DFT results

fluorinated β-Ga2O3(010), with 11.6 F per nm², ligand transfer F* + BBr3 → Br* + BFBr2, which hands Br to a top Ga atom (originally bonded to 3 F and 2 O), 1.37 nm² cell by r2SCAN+rVV10 (remark: the ligand ends on another atom; the surface is metastable, as it has a lower form) → zero-point correction to the reaction energy (from the separated reactants to the separated products) 0.02 eV
splitting of Al(C2H5)3* into Al(C2H5)2* and C2H5* on the aluminum-terminated (001) face of theta-CuAl2 already bearing 2.2 acetylacetonate groups per square nanometer, 1.83 nm² cell, acac: acetylacetonate by optB88-vdW//rev-vdW-DF2 (remark: the same calculation in rev-vdW-DF2 missed its lab check on clean surfaces' barriers; the surface itself rearranges; the layer rearranges into a higher form than its reference, and a lower one may exist; the layer has a lower arrangement that the search missed; only an estimate, as no saddle converged) → activation barrier from the adsorbed reactant 0.52 eV
reaction IrFCl2(g) + e⁻ → IrCl2(g) + F⁻(g) by r2SCAN-D4//ωB97X-D3(BJ) (remark: not checked against measurements) → thermochemical threshold energy at 0 K 0.17 eV
oxygen vacancy in amorphous In–Zn–O (In:Zn = 5:1), mean over O sites bonded to 1 In + 3 Zn by r2SCAN (remark: a learned potential made the glass; not checked against measurements) → energy relative to the average O site (charge +2) -0.04 eV
amorphous mixed oxide of indium, gallium and zinc in the atomic proportions 4:1:1, Zn atom (bonded to 5 O; to 4 O without the defect; 2.82 Å from the defect) at interstitial H (charge +1; as a hydroxyl; nearest metals Zn at 2.2 Å, Zn at 2.3 Å, In at 2.7 Å, In at 2.7 Å and In at 2.8 Å) by LAK on r2SCAN geometries (remark: such values missed their lab check; a learned potential made the glass; includes a lasting rearrangement of the glass) → quadrupole coupling C_Q of ⁶⁷Zn 15.6 MHz
bare W(110), reaction PhCOOH → C7H5O2* + H* (by C-H scission; PhCOOH = benzoic acid), 1.13 nm² cell, gas at 10 Pa by transition-state theory on rev-vdW-DF2//r2SCAN+rVV10 (remark: this method missed its lab check on sticking probabilities; assumes that the H is carried off; with estimated vibrations) → log10 of the net rate per site in s⁻¹, ignoring competing reactions (150 °C) 3.6, log10 of the net rate per site in s⁻¹, ignoring competing reactions (250 °C) 4.3, log10 of the net rate per site in s⁻¹, ignoring competing reactions (350 °C) 4.3, log10 of the net rate per site in s⁻¹, ignoring competing reactions (450 °C) 4.2
CO on hydroxylated α-cristobalite SiO2(101) with 4.9 Q3 silanols per nm², coverage 0.61 per nm², intact by rev-vdW-DF2//r2SCAN+rVV10 (remark: the same calculation in r2SCAN+rVV10 missed its lab check) → adsorption energy (negative if bound) -0.19 eV
a-Si2N2O with NH2, OH and NH surface densities of 1.7, 3.4 and 3.4 nm⁻², reaction N-H* + Ge2H6 → N-GeH3* + GeH4, 1.18 nm² cell by optB88-vdW//r2SCAN+rVV10 (remark: r2SCAN+rVV10 missed its lab check on barriers; a higher saddle may lie on the way; an approximate top, which may be no true saddle; its edge-sharing tetrahedra may be unusually reactive; one patch of a glass that a learned potential made; the slab has a lower form) → activation barrier (from the adsorbed state) 1.64 eV, transition-state energy (relative to the separated reactants) 1.06 eV
the gas-phase ion-pair formation e⁻ + CdMe → Cd⁺ + CH3⁻ + e⁻ by r2SCAN-D4//ωB97X-D3(BJ) (remark: not checked against measurements) → thermochemical threshold energy at 0 K 9.41 eV
single Ag atom on unsupported 1H-phase MoS2 monolayer with a Mo vacancy and three of the S atoms bonded to it also missing, cut from the upper face by r2SCAN+rVV10 (remark: not checked against measurements; leaving the opening costs more) → barrier to pass through the sheet from where it lands (from above) 0.36 eV, barrier to pass through the sheet from where it lands (from below) 0.32 eV
Mo in #229, Rh on Mo's site at the 1/2⟨111⟩ 71° mixed dislocation, Burgers vector 1/2⟨111⟩, line along ⟨111⟩, glide plane (110), one defect per 8.1 Å of line by PBEsol → distance from Rh to its nearest atom (in the bulk) 2.74 Å, Löwdin charge of Rh (in the bulk) 0.17 e
NiF2 (110) surface, reaction Ni* + 2 F* + 2 CH4(g) → Ni vacancy + Ni(CH3)2(g) + 2 HF(g) at a top Ni atom (originally bonded to 5 F), 1.20 nm² cell by rev-vdW-DF2//r2SCAN+rVV10 (remark: r2SCAN+rVV10 missed its lab check on which materials etch; another spin state is close in energy) → overall reaction energy per atom removed 5.86 eV